| Compound | System | Theory | Remark | Frozen-atom removal energy (to take neutral Br far away with every atom frozen) [eV] |
|---|---|---|---|---|
| H-terminated Si(100)-(2×1) (initially one H per dimer atom) with 0.8 H atoms per nm² replaced by Br | recoil ejection of Br from the surface, kick along the outward normal to the Br atom, which has 1 Br-Si bond to the surface and is outermost, 1.18 nm² cell at 0 K | HSE06 on r2SCAN geometries | the same calculation in r2SCAN missed its lab check on differences between elements' cohesive energies | 3.62 |